DFT results

compound; symmetry; system; theory; remark; formation energy [eV/atom]
ordered Sn0.5Ge0.5O2; Pc; -; r2SCAN; -; -1.59
Ga2Al2SbAs3; R3m; -; LDA; doubtful: it includes the strain energy of another functional's geometry; -0.32
Ti2ZrTaGe4Si4; C222; -; PET-OMAD-S (machine-learned potential); -; -0.55
WMo2S6; Cm; freestanding sheet, number of layers: 1; PBE+D3(BJ); -; -0.89
ordered Ba0.5Sr0.5TiO3; Imm2; -; PW91; doubtful: it includes the strain energy of another functional's geometry; -3.23
ordered SnS1.5Se0.5; R-3m; -; LDA; -; -0.44
La8SnPb5; I-4; -; MACE-MPA-0 (machine-learned potential); -; -0.66
In3P2As; Cm; -; PET-MAD-S 1.6+D3(BJ) (machine-learned potential); -; -0.35
Ru4CuAg3; R-3m; -; PBE; -; 0.51
ordered Al0.625Ga0.375P0.875Sb0.125; Cm; -; LDA; doubtful: it includes the strain energy of another functional's geometry; -0.43
Zr2Ti2C3N; R3m; -; revTPSS; doubtful: it includes the strain energy of another functional's geometry; -1.19
Ga8Te3SeS4; -; sheet; LDA; -; -0.46